r2SCAN+rVV10 on rescaled rev-vdW-DF2 geometries gives the Si-terminated tetragonal MoSi2(112) surface with one Si atom at 0.5 Å depth replaced by B (remark: the same calculation in rev-vdW-DF2 missed its lab check on pure metals) a substitution energy of B for Si (B referenced to gas-phase BH3 minus 3/2 H2, Si to solid Si) of -0.31 eV and a seg. energy (ref. like site at depth 4.4 Å, negative favors this site) of -1.18 eV.
rev-vdW-DF2 gives one O atom filling a single Co vacancy 1.9 Å beneath the Co/Si-terminated (110) facet of CoSi2 (O moves off-site on relaxation) (remark: this method missed its lab check on pure metals; metastable, as the impurity lies over 1 eV lower away from the site) a substitutional defect formation energy E_f (μ_O from gas-phase H2O minus H2, μ_Co from the ferromagnetic elemental solid) of 1.68 eV and a seg. energy (ref. like site at depth 3.8 Å, negative favors this site) of -0.11 eV.
BEEF-vdW on rescaled rev-vdW-DF2 geometries predicts that Cu in place of one Rh atom 1.8 Å below the Rh(100) surface (remark: the same calculation in rev-vdW-DF2 missed its lab check on pure metals) has a substitution energy E_sub (Cu on the Rh site, elemental solid reference states) of 0.28 eV and a seg. energy (ref. like site at depth 3.7 Å, negative favors this site) of -0.07 eV.
r2SCAN+rVV10 on rescaled rev-vdW-DF2 geometries predicts that the Pt_Al defect 5.5 Å beneath the Al-terminated (110) surface of γ-TiAl (indexing convention: 4 atoms per unit cell) (remark: the same calculation in rev-vdW-DF2 missed its lab check on pure metals; the slab may have a lower magnetic state) has a substitution energy E_sub (Pt on the Al site, elemental solid reference states) of -1.19 eV.
RPBE on rescaled rev-vdW-DF2 geometries predicts that Ir in place of one Al atom 2.1 Å below the Al/Ni-terminated NiAl(110) surface (remark: the same calculation in rev-vdW-DF2 missed its lab check on pure metals) has a substitution energy E_sub (Ir on the Al site, elemental solid reference states) of 1.23 eV and a seg. energy (ref. like site at depth 4.2 Å, negative favors this site) of -0.07 eV.
PBEsol on r2SCAN geometries predicts that an Ge atom occupying an Ti site in amorphous Ti42C17N41 (site-averaged) (remark: not checked against measurements; a learned potential made the glass) has a substitutional defect formation energy (bulk Ge and bulk Ti reservoirs) of 4.52 eV.
rev-vdW-DF2 predicts that B_Nb in NbSi2(10-12) (Si-terminated, site depth 1.2 Å) (B moves off-site on relaxation) (remark: this method missed its lab check on pure metals; metastable, as the impurity lies lower away from the site) has a substitution energy of B for Nb (B referenced to gas-phase BH3 minus 3/2 H2, Nb to solid Nb) of 2.23 eV.
RPBE on rescaled rev-vdW-DF2 geometries gives one Ta dopant at a first-layer Ru lattice site of the Ru(0001) slab (remark: the same calculation in rev-vdW-DF2 missed its lab check on pure metals) a substitution energy E_sub (Ta on the Ru site, elemental solid reference states) of -0.89 eV and a seg. energy (ref. like site at depth 4.2 Å, negative favors this site) of -0.26 eV.